diffusion of In along the Ir(111)–α-quartz SiO$_2$(0001) coincidence boundary, SiO$_2$ being O-terminated, lattices matched 13:4 by surface cells, in-plane rotation 13.9°, SiO$_2$ lattice strained to fit by -0.4% and -0.4% by RPBE (remark: the same calculation in r2SCAN missed its lab check; an idealized interface; metastable, as the host can rebuild around the defect; may depend on the cell's width) => E$_m$(In_i) along [-101], interstitial or interstitialcy 1.47 eV, E$_m$(In_i) along [1-21], interstitial or interstitialcy 1.47 eV